Calculated properties

| formula | space group | functional | result |
|---|---|---|---|
| WSiC2 | P3m1 | GGA-PBE | atomic volume 11.7 Å³ per atom |
| SnSi2Ge3 | I-4m2 | HSE | theoretical minimum direct energy gap 0.752 eV |